DFT results

rev-vdW-DF2 run on a parallel bilayer of WSi2N4 sliding from AbBcBbA BcCaCcB to AbBcBbA CaAbAaC stacking, under a vertical pressure of 8 GPa, sites lettered from the bottom, anions in capitals (remark: not checked against measurements) finished: shear domain-wall energy per unit length in the FK model = 2.822 eV/nm, Frenkel-Kontorova tensile soliton energy = 4.702 eV/nm, width of a tensile domain wall in the Frenkel–Kontorova model = 6.81 nm
DFT-LDA run on bilayer of BiTeBr (Te-Bi-Br from the bottom) on BiTeBr (Br-Bi-Te from the bottom) sliding from AcB CaB to AcB AbC stacking, bottom-up stacking notation, uppercase anions (remark: not checked against measurements) finished: shear domain-wall energy per unit length in the FK model = 0.629 eV/nm, Frenkel-Kontorova tensile soliton energy = 1.041 eV/nm, width of a tensile domain wall in the Frenkel–Kontorova model = 3.69 nm
r2SCAN+rVV10 run on a bilayer of WSSe (S-W-Se from the bottom) on WSSe (Se-W-S from the bottom) sliding from AbA BcB to AbA CaC stacking, under a vertical pressure of 1 GPa, sites lettered from the bottom, anions in capitals (remark: not checked against measurements) finished: shear domain-wall energy per unit length in the FK model = 1.140 eV/nm, Frenkel-Kontorova tensile soliton energy = 1.810 eV/nm, width of a tensile domain wall in the Frenkel–Kontorova model = 5.84 nm
r2SCAN+rVV10 run on antiparallel PbCl2 bilayer (CdI2 structure type) for the AbC AcB-to-AbC BaC sliding transition, bottom-up stacking notation, uppercase anions (remark: not checked against measurements) finished: shear domain-wall energy per unit length in the FK model = 0.456 eV/nm, Frenkel-Kontorova tensile soliton energy = 0.750 eV/nm, width of a tensile domain wall in the Frenkel–Kontorova model = 3.08 nm